Computed values

We ran r2SCAN with HSE06 band edges on Cd2BeO3 [Cmc21] and found that its p type limit above valence band is 0.63 eV and its n type limit below conduction band is -1.25 eV.

We ran r2SCAN on Co and Rh on each other's sites in thiospinel CoRh2S4 [Fd-3m] (charge: 0) and found that its energy to exchange two nearby atoms is 0.91 eV.

When the point defect La(Y) in LaY7O12 [No. 15] (8f site at (0.22, 0.25, 0.72), most favorable growth conditions for the defect) is calculated with r2SCAN with HSE06 band edges, the formation energy with Fermi level at valence band top (charge 0) is 0.18 eV, the formation energy with Fermi level at valence band top (charge -1) is 5.28 eV and the formation energy with Fermi level at valence band top (charge -2) is 11.02 eV.

We ran r2SCAN on a (0001) slab of 6H-perovskite Ba3FeIr2O9 (outermost layer 3 O, subsurface Ba) and found that its work function is 3.95 eV.

When a (112) slab of TiRh4Ga3 [No. 123] (outermost layer TiRh4Ga3, subsurface TiRh4Ga3) is calculated with r2SCAN, the work function is 4.79 eV.

We ran r2SCAN+rVV10 on a self-trapped electron in C14H11LiO4 [P-1] and found that its trapping energy is 0.46 eV, its level below conduction band is 1.28 eV and its distortion energy is 0.82 eV.

We ran r2SCAN+U on a (010) slab of SrMg2NiF8 [No. 65] (outermost layer F, subsurface F and SrMg2NiF4) and found that its surface energy is 0.51 J/m2.

When the Mg(C)–C(i) center in carbon [No. 227] is calculated with r2SCAN (remark: Mg_C–C_i(+1) has rearranged away from the named sites), the binding energy (positive if they attract) (Mg_C(+1) + C_i(0) → Mg_C–C_i(+1)) is 6.34 eV.